We ran LDA on the Sc3Ir2Cu (100) surface [Cmmm] (d_slab = 4.6 Å) (remark: doubtful: it includes the strain energy of another functional's geometry) and found that its surface formation energy is 1.86 J/m². We ran r2SCAN+SOC on the TaMoSi2C4 (11-20) surface [P3m1] (d_slab = 4.7 Å) (remark: doubtful: it includes the strain energy of another functional's geometry) and found that its surface formation energy is 2.15 J/m².